| crystal | theory | remark | E_f(W_Al) with respect to solid W and Al [eV] |
|---|---|---|---|
| one W atom replacing one Al atom 4.0 Å under the Al-terminated (110) face of Al3Ta | rev-vdW-DF2 | this method missed its lab check on pure metals | 1.60 |